Computed values

When Bi in place of Si at the interface of C54-TiSi2(111) on Si(001) (1.12×10¹⁴ per cm²) is calculated with HSE06 (remark: an idealized interface; the same calculation in r2SCAN failed its lab check), the energy on the substitutional site in the interior of Si relative to the main interface site is 1.10 eV, the energy difference ΔE (substitutional site in the 3rd Si atomic plane minus main interfacial site) is 0.10 eV, the energy at the substitutional site in the second Si atomic layer relative to the main interface site is 0.13 eV, the relative energy E_rel on a lattice site in the 1st atomic plane of Si (main interface site taken as zero) is 0.00 eV and the −E_seg for a dopant on the Si site in bulk C54-TiSi2, with E_seg = E(main interface site) − E(bulk) is 1.74 eV. We ran r2SCAN on sulfur substituting for silicon at the Al(001)/Si(001) interface (1.69×10¹⁴ cm⁻²) (remark: the contact is strongly strained; a lone dopant may differ; an idealized interface; this method failed its lab check) and found that its energy on the substitutional site in the interior of Si relative to the main interface site is 2.51 eV, its substitutional dopant energy in the sixth silicon atomic layer from the interface, referenced to the primary interface site is 2.33 eV, its energy difference ΔE (substitutional site in the 3rd Si atomic plane minus main interfacial site) is 1.78 eV, its relative energy E_rel on a lattice site in the 1st atomic plane of Si (main interface site taken as zero) is 0.00 eV, its energy at the substitutional site in the second Al atomic layer relative to the main interface site is 0.25 eV and its energy on the substitutional site in the interior of Al relative to the main interface site is 1.68 eV. We ran r2SCAN on an interfacial Bi_Ge or Bi_Si defect in the Ge/Si(001) heterostructure (1.69×10¹⁴ cm⁻²) and found that its energy on the substitutional site in the interior of Si relative to the main interface site is -0.02 eV, its substitutional dopant energy in the sixth silicon atomic layer from the interface, referenced to the primary interface site is -0.01 eV, its energy difference ΔE (substitutional site in the 3rd Si atomic plane minus main interfacial site) is 0.00 eV, its relative energy E_rel on a lattice site in the 1st atomic plane of Si (main interface site taken as zero) is 0.01 eV, its relative energy E_rel on a lattice site in the 1st atomic plane of Ge (main interface site taken as zero) is 0.07 eV and its energy at the substitutional site in the second Ge atomic layer relative to the main interface site is 0.02 eV. When Ga in place of Si at the interface of Y3Si5(0001) on Si(111) (1.3×10¹⁴ per cm²) is calculated with r2SCAN (remark: a nearly equal site gives another shift; an idealized interface; this method failed its lab check), the solute energy relative to the main interface site (substituted for Si, second atomic layer on the Y3Si5 side) is 0.06 eV and the energy difference ΔE (Si site in the bulk-like region of Y3Si5 minus main interfacial site) is -0.07 eV. We ran HSE06 on Al replacing Si at the interface between Si(111) and SiO2, graded interface structure (1.95×10¹⁴ cm⁻²) (remark: a nearly equal site gives another shift; energies inside the insulator are largely the cost of charging the slab; a lone dopant may differ; an idealized interface; this method failed its lab check) and found that its energy on the substitutional site in the interior of Si relative to the main interface site is 1.01 eV and its relative energy E_rel on a lattice site in the 1st atomic plane of Si (main interface site taken as zero) is 0.00 eV. We ran r2SCAN on Mg incorporated on the Ga sublattice at the InAs-on-GaSb(001) interface (1.33×10¹⁴ cm⁻²) and found that its energy difference ΔE (Ga site in the bulk-like region of GaSb minus main interfacial site) is 0.05 eV, its ΔE vs. main interface site (Ga site, GaSb atomic layer 8) is 0.05 eV, its energy with respect to the main interfacial site when substituting for gallium in the fourth atomic layer of GaSb is 0.05 eV and its solute energy relative to the main interface site (substituted for Ga, second atomic layer on the GaSb side) is 0.00 eV. When As-doped TiC(111)/4H-SiC(000-1) interface (As on Si site) (3.05×10¹⁴ cm⁻²) is calculated with r2SCAN (remark: a nearly equal site gives another shift; an idealized interface; this method failed its lab check on Si and Ge), the energy difference between the impurity substituting for Si in the 4H-SiC bulk region and the impurity at the main interface site (bulk minus interface) is 0.15 eV, the energy change on moving the impurity from the main interface site to a substitutional Si site in the sixth atomic plane of 4H-SiC is 0.14 eV, the E(X_Si, fourth atomic layer of 4H-SiC) − E(X, main interface site) is 0.00 eV and the ΔE(X_Si, layer 2 of 4H-SiC), referenced to the main interface site is 0.03 eV. When C54-TiSi2(111)/Si(001) interface with W substituted for Ti (1.12×10¹⁴ cm⁻²) is calculated with HSE06 (remark: an idealized interface; the same calculation in r2SCAN failed its lab check), the substitutional site energy on the titanium sublattice, third atomic layer of C54-phase TiSi2, with the main interface site as zero is 0.00 eV and the −E_seg for a dopant on the Ti site in bulk C54-TiSi2, with E_seg = E(main interface site) − E(bulk) is 0.03 eV. When (10-10)-oriented TaSi2 contact on (001)-oriented silicon, with arsenic substituted for silicon at the interface (1.12×10¹⁴ cm⁻²) is calculated with r2SCAN (remark: the contact is strongly strained; an idealized interface; this method failed its lab check), the energy on the substitutional site in the interior of Si relative to the main interface site is 0.79 eV, the substitutional dopant energy in the sixth silicon atomic layer from the interface, referenced to the primary interface site is 0.64 eV, the energy difference ΔE (substitutional site in the 3rd Si atomic plane minus main interfacial site) is 0.38 eV, the energy at the substitutional site in the second Si atomic layer relative to the main interface site is 0.22 eV, the relative energy E_rel on a lattice site in the 1st atomic plane of Si (main interface site taken as zero) is 0.16 eV and the energy with respect to the main interfacial site when replacing silicon in the first atomic layer of TaSi2 is 0.00 eV. When (010)-oriented TiGe2 contact on (001)-oriented germanium, with arsenic substituted for germanium at the interface (1.24×10¹⁴ cm⁻²) is calculated with r2SCAN (remark: the contact is strongly strained; an idealized interface; this method failed its lab check), the energy on the substitutional site in the interior of Ge relative to the main interface site is 1.22 eV, the ΔE (substituting for Ge in Ge atomic layer 7, with respect to the main interfacial site) is 1.01 eV, the energy difference ΔE (substitutional site in the 3rd Ge atomic plane minus main interfacial site) is 0.52 eV, the relative energy E_rel on a lattice site in the 1st atomic plane of Ge (main interface site taken as zero) is 0.14 eV, the energy with respect to the main interfacial site when replacing germanium in the first atomic layer of TiGe2 is 0.00 eV and the solute energy relative to the main interface site (substituted for Ge, second atomic layer on the TiGe2 side) is 0.05 eV. We ran HSE06 on Ga_Si at the abrupt SiO2/Si(001) interface (1.69×10¹⁴ cm⁻²) (remark: a nearly equal site gives another shift; energies inside the insulator are largely the cost of charging the slab; an idealized interface; this method failed its lab check) and found that its energy on the substitutional site in the interior of Si relative to the main interface site is 0.10 eV, its energy difference ΔE (substitutional site in the 3rd Si atomic plane minus main interfacial site) is 0.00 eV and its energy at the substitutional site in the second Si atomic layer relative to the main interface site is 0.01 eV. We ran r2SCAN on substitutional C at the SiO2/Si(001) interface, Si site, rough interface model (1.69×10¹⁴ cm⁻²) (remark: energies inside the oxide are probably several eV too high; a lone dopant may differ; an idealized interface; this method failed its lab check) and found that its energy on the substitutional site in the interior of Si relative to the main interface site is 0.84 eV, its substitutional dopant energy in the sixth silicon atomic layer from the interface, referenced to the primary interface site is 0.74 eV, its energy difference ΔE (substitutional site in the 3rd Si atomic plane minus main interfacial site) is 0.52 eV, its relative energy E_rel on a lattice site in the 1st atomic plane of Si (main interface site taken as zero) is 2.86 eV, its energy at the substitutional site in the second Si atomic layer relative to the main interface site is 0.00 eV and its E(interstitial in SiO2 bulk) − E(main interface site) is 4.05 eV.